Simulation summary

1. T2-Ta5B2Si (I4/mcm): r²SCAN a 6.215 Å, lattice constant c 11.55 Å
2. Ga3 Rh4 Sr2 Zn1 (C222), Tl_Ga (4-fold site), substitution level 1/9: PET-MAD-S 1.6 (machine-learned potential) substitution energy 1.01 eV
3. Hf1 Se3 Te1 Ti1 (P21/m), vanadium-for-Ti substitution, substitution level 1/4: rVV10 substitution energy 1.60 eV
4. Cd1 Pb2 Te3 (Immm), neutral Vac_Pb, 30-atom cell, chemical potentials of the pure elements: SevenNet-l3i5 (machine-learned potential) formation energy 0.92 eV